When monoclinic Ag₃InP₂O₈ (space group C2/m) is calculated with HSE06, the minimum distance from O to its nearest neighbors is 1.517 Å and the distance from oxygen to the furthest atom in its first coordination sphere is 1.551 Å. When monoclinic CuNbO₃ (space group C2/m) is calculated with HSE06, the minimum distance from O to its nearest neighbors is 1.775 Å and the distance from oxygen to the furthest atom in its first coordination sphere is 2.044 Å. When monoclinic AgTe₂O₅ (space group C2/c) (+1.6% biaxial strain in the (001) plane) is calculated with r2SCAN+D3(BJ) (remark: doubtful), the minimum distance from O to its nearest neighbors is 1.867 Å. We ran r2SCAN+D3(BJ) on CuSnO2 (space group C2/m) and found that its minimum distance from O to its nearest neighbors is 1.934 Å and its distance from oxygen to the furthest atom in its first coordination sphere is 1.934 Å. We ran r²SCAN on monoclinic dibarium trisilicate (space group P2₁) and found that its minimum distance from O to its nearest neighbors is 1.580 Å and its distance from oxygen to the furthest atom in its first coordination sphere is 1.670 Å. When monoclinic CdSbO₂F (space group P2₁/m) is calculated with HSE06+D3, the minimum distance from O to its nearest neighbors is 1.960 Å and the distance from oxygen to the furthest atom in its first coordination sphere is 2.127 Å. When monoclinic Ba₂MnP₂O₈ (space group C2/m) is calculated with HSE06, the minimum distance from O to its nearest neighbors is 1.523 Å and the distance from oxygen to the furthest atom in its first coordination sphere is 1.553 Å. We ran HSE06+D3 on monoclinic C₃H₃BrN₂O₃ (space group P2₁/m) and found that its minimum distance from O to its nearest neighbors is 1.221 Å and its distance from oxygen to the furthest atom in its first coordination sphere is 1.440 Å.